Calculated properties

Q: What does r2SCAN+rVV10 give for AlCl on an otherwise clean Cu(111) surface (molecular adsorbate, areal density 1.14 nm⁻²)?
A: The min. d(Al–Cu), adsorbate Al to surface Cu is 2.39 Å and the maximum change in Al–Cl bond length upon adsorption is -0.057 Å.